First-principles data

Task: estimate the HSE06 result for Ba3GaN3 (P6_3/m).
Answer: calculated band gap 1.18 eV

Task: estimate the HSE06 result for ordered Hg0.25Cd0.5Zn0.25Sb (P2_1).
Answer: calculated band gap 0.28 eV

Q: What does r2SCAN+U give for W3O6(BO3)2 (P1)?
A: The calculated band gap is 2.47 eV.

Task: estimate the HSE06 result for GaN3 (I4/mcm).
Answer: calculated band gap 1.29 eV

Task: estimate the HSE06 result for Hg3CdS4 (I-42m).
Answer: calculated band gap 0.82 eV

Q: What does HSE06 give for Cs3Rb6Tl3Re12Te29Se (R3)?
A: The calculated band gap is 1.62 eV.

Q: What does HSE06 give for BeCN2 (Cmc2_1)?
A: The calculated band gap is 1.97 eV.

Task: estimate the HSE06 result for MgZnTe2 (I-42d).
Answer: calculated band gap 2.79 eV

Q: What does DD-r2SCANH with spin-orbit coupling give for TeSeO4 (P2_1)?
A: The calculated band gap is 4.68 eV.

Task: estimate the r2SCAN result for Si8H3Br3 (P6_3).
Answer: calculated band gap 2.31 eV

Task: estimate the r2SCANh result for RbHf6(CN2)2F21 (Cm).
Answer: calculated band gap 4.93 eV

Task: estimate the r2SCAN+rVV10 result for Li2GeAs2 (Fdd2).
Answer: calculated band gap 1.18 eV

Task: estimate the r2SCAN result for CaAg11Al (C2/m).
Answer: calculated band gap 0.00 eV

Q: What does r2SCAN give for Sc6Fe16Ga7Sb (I4/mmm)?
A: The calculated band gap is 0.00 eV.

Task: estimate the r2SCANh result for PbZrO3 (Pbam).
Answer: calculated band gap 3.93 eV

Task: estimate the DD-RSH-CAM with spin-orbit coupling result for Li5MgZnAs3 (Cm).
Answer: calculated band gap 1.78 eV

Task: estimate the G0W0 with spin-orbit coupling result for Zn2SeS (R3m).
Answer: calculated band gap 2.89 eV

Q: What does DD-r2SCANH with spin-orbit coupling give for KBaHfNbO6 (F-43m)?
A: The calculated band gap is 4.58 eV.

Task: estimate the G0W0 with spin-orbit coupling result for LiInP2 (P-42_1m).
Answer: calculated band gap 1.85 eV

Q: What does HSE06+D3 give for CO2 phase III?
A: The calculated band gap is 8.38 eV.

Task: estimate the HSE06+D3 result for (SF3)(BF4) (I-42m).
Answer: calculated band gap 7.94 eV

Task: estimate the DD-r2SCANH with spin-orbit coupling result for Rb5SnP3 (Pnma).
Answer: calculated band gap 1.89 eV

Q: What does G0W0 with spin-orbit coupling give for MoSiP4 (R3m)?
A: The calculated band gap is 0.59 eV.

Task: estimate the r2SCAN result for AgSbO3 (F-43m).
Answer: calculated band gap 0.81 eV
When AgSbO3 (phase not stated) is measured, the band gap is 2.58 eV.

Q: What does HSE06 give for Sm3IrO7 (P212121) (remark: 4f levels left out)?
A: The calculated band gap is 1.68 eV.

Q: What does HSE06 give for KPrSnTe3 (P3m1) (remark: 4f levels left out)?
A: The calculated band gap is 1.35 eV.

Task: estimate the HSE06 result for NaLiCa4Sb2O2 (P2/m).
Answer: calculated band gap 1.68 eV

Q: What does HSE06 give for PbCdTe2 (P-42_1m)?
A: The calculated band gap is 0.62 eV.

Task: estimate the r2SCAN+D4 result for YHf (P4/nmm).
Answer: calculated band gap 0.00 eV

Task: estimate the HSE06 result for K7GeO4(PO4) (P21).
Answer: calculated band gap 4.65 eV

Q: What does r2SCAN+rVV10 give for LiAg3Si2O6 (P2_1)?
A: The calculated band gap is 1.16 eV.

Q: What does r2SCAN give for Hf2NbHgB4 (R-3m)?
A: The calculated band gap is 0.00 eV.